NiSi [Pnma, no. 62], Al–O complex, with Al substituting for Si and O sitting off-center in the Ni vacancy,, MnP prototype, 96-site cell, pair distance d = 1.85 Å vs 2.31 Å between their ideal sites, no host neighbors in common, O 2-fold coordinated by Si by RPBE on rescaled r2SCAN geometries (remark: not checked against measurements; may include binding to the vacancy beside O) => binding energy (positive for attraction) 0.600 eV
one Cu atom on free-standing intact monolayer h-BN under 6% biaxial tension by RPBE on r2SCAN+rVV10 geometries (remark: the same calculation in r2SCAN+rVV10 missed its lab check) => E_b at the lowest-energy site, relative to the free atom (positive = bound) 0.01 eV, energy at the top of the pass-through barrier, relative to the atom far from the sheet 4.37 eV
single Re atom on freestanding monolayer 1H-MoS2 with one Mo and three adjacent S atoms removed from the upper face by HSE06+rVV10 on r2SCAN+rVV10 geometries (remark: the same calculation in r2SCAN+rVV10 missed its lab check; a second code binds it more weakly) => E_b at the lowest-energy site, relative to the free atom (positive = bound) 7.96 eV
Ni/1H-WSe2 free-standing monolayer with two adjacent top-face Se monovacancies (one Ni atom) by r2SCAN+rVV10 (remark: this method missed its lab check) => E_b at the lowest-energy site, relative to the free atom (positive = bound) 4.41 eV, energy at the top of the pass-through barrier, relative to the atom far from the sheet -1.41 eV, lowest-energy-site energy with respect to bulk nickel 0.43 eV, saddle-point energy for Ni permeation through the sheet, relative to bulk Ni 3.44 eV, energy of the lowest-energy site referenced to the adatom on the pristine sheet -1.82 eV, saddle-point energy for permeation through the sheet, relative to an adatom on the pristine sheet 1.19 eV
single Sb atom on freestanding monolayer 1H-MoSe2 with one Mo and three adjacent Se atoms removed from the upper face by HSE06+rVV10 on r2SCAN+rVV10 geometries (remark: the same calculation in r2SCAN+rVV10 missed its lab check) => E_b at the lowest-energy site, relative to the free atom (positive = bound) 3.21 eV, energy at the top of the pass-through barrier, relative to the atom far from the sheet -2.18 eV, energy of the lowest-energy site referenced to the adatom on the pristine sheet -2.86 eV, saddle-point energy for permeation through the sheet, relative to an adatom on the pristine sheet -1.84 eV
one Al atom on free-standing monolayer 1T-SnS2 with one S vacancy in the upper face by rev-vdW-DF2 on r2SCAN+rVV10 geometries (remark: the same calculation in r2SCAN+rVV10 missed its lab check; a site away from the opening is lower) => E_b at the lowest-energy site, relative to the free atom (positive = bound) 4.94 eV, energy of the lowest-energy site referenced to the adatom on the pristine sheet -1.27 eV
single Bi atom on freestanding monolayer 1H-MoS2 with one Mo and three adjacent S atoms removed from the upper face by HSE06+rVV10 on r2SCAN+rVV10 geometries (remark: the same calculation in r2SCAN+rVV10 missed its lab check) => E_b at the lowest-energy site, relative to the free atom (positive = bound) 2.84 eV, energy at the top of the pass-through barrier, relative to the atom far from the sheet -1.17 eV, energy of the lowest-energy site referenced to the adatom on the pristine sheet -2.47 eV, saddle-point energy for permeation through the sheet, relative to an adatom on the pristine sheet -0.80 eV
Cu [Fm-3m], Cl-P pair (Cl on Cu's site and P on Cu's site), 108-site supercell, 4.59 Å apart, on lattice sites 4.37 Å apart, sharing 2 host neighbours by PBEsol on rescaled r2SCAN geometries (remark: the same calculation in r2SCAN missed its lab check on indium's pairs in Cu and Ag) => binding energy (positive for attraction) -0.059 eV
single Pt atom on unsupported graphene with a six-carbon pore, one hexagon in size, whose 6 pore-edge atoms are substituted by N by HSE06+rVV10 on r2SCAN+rVV10 geometries (remark: the same calculation in r2SCAN+rVV10 missed its lab check) => E_b at the lowest-energy site, relative to the free atom (positive = bound) 3.81 eV, energy of the lowest-energy site referenced to the adatom on the pristine sheet -2.21 eV
lone platinum atom on a free-standing one-layer 1T-HfSe2 membrane with one missing Se atom in the top face by HSE06+rVV10 on r2SCAN+rVV10 geometries (remark: the same calculation in r2SCAN+rVV10 missed its lab check) => E_b at the lowest-energy site, relative to the free atom (positive = bound) 7.32 eV, energy at the top of the pass-through barrier, relative to the atom far from the sheet -5.24 eV, energy of the lowest-energy site referenced to the adatom on the pristine sheet -2.99 eV, saddle-point energy for permeation through the sheet, relative to an adatom on the pristine sheet -0.91 eV
lone silver atom on a free-standing one-layer 1T-HfSe2 membrane with one missing Se atom in the top face by r2SCAN+rVV10 (remark: this method missed its lab check) => E_b at the lowest-energy site, relative to the free atom (positive = bound) 3.28 eV, energy at the top of the pass-through barrier, relative to the atom far from the sheet -0.91 eV, lowest-energy-site energy with respect to bulk silver -0.11 eV, saddle-point energy for Ag permeation through the sheet, relative to bulk Ag 2.26 eV, energy of the lowest-energy site referenced to the adatom on the pristine sheet -1.78 eV, saddle-point energy for permeation through the sheet, relative to an adatom on the pristine sheet 0.59 eV
one Mo atom on substrate-free monolayer 1H-MoS2 with an isolated O_S point defect in the top S sublayer by RPBE on r2SCAN+rVV10 geometries (remark: the same calculation in r2SCAN+rVV10 missed its lab check) => E_b at the lowest-energy site, relative to the free atom (positive = bound) 2.08 eV, energy at the top of the pass-through barrier, relative to the atom far from the sheet 1.53 eV, energy of the lowest-energy site referenced to the adatom on the pristine sheet -1.26 eV, saddle-point energy for permeation through the sheet, relative to an adatom on the pristine sheet 2.35 eV
one iridium atom on a suspended hexagonal BN single layer with one boron monovacancy by RPBE on r2SCAN+rVV10 geometries (remark: the same calculation in r2SCAN+rVV10 missed its lab check) => E_b at the lowest-energy site, relative to the free atom (positive = bound) 8.62 eV, energy at the top of the pass-through barrier, relative to the atom far from the sheet -6.38 eV, energy of the lowest-energy site referenced to the adatom on the pristine sheet -8.38 eV, saddle-point energy for permeation through the sheet, relative to an adatom on the pristine sheet -6.15 eV
one Ti atom on free-standing graphene with a 21.8° tilt boundary of pentagons and heptagons by HSE06+rVV10 on r2SCAN+rVV10 geometries (remark: the same calculation in r2SCAN+rVV10 missed its lab check) => E_b at the lowest-energy site, relative to the free atom (positive = bound) 2.42 eV, energy at the top of the pass-through barrier, relative to the atom far from the sheet 2.68 eV, energy of the lowest-energy site referenced to the adatom on the pristine sheet -1.08 eV, saddle-point energy for permeation through the sheet, relative to an adatom on the pristine sheet 4.03 eV
one Na atom on suspended graphene with a C mono-vacancy under 6% tensile biaxial strain by rev-vdW-DF2 on r2SCAN+rVV10 geometries (remark: the same calculation in r2SCAN+rVV10 missed its lab check) => E_b at the lowest-energy site, relative to the free atom (positive = bound) 2.54 eV, energy of the lowest-energy site referenced to the adatom on the pristine sheet -1.28 eV
one Ca atom on substrate-free monolayer 1H-MoS2 with an isolated O_S point defect in the top S sublayer by HSE06+rVV10 on r2SCAN+rVV10 geometries (remark: the same calculation in r2SCAN+rVV10 missed its lab check; may not be converged) => E_b at the lowest-energy site, relative to the free atom (positive = bound) 2.47 eV, energy at the top of the pass-through barrier, relative to the atom far from the sheet 3.64 eV, energy of the lowest-energy site referenced to the adatom on the pristine sheet -0.92 eV, saddle-point energy for permeation through the sheet, relative to an adatom on the pristine sheet 5.18 eV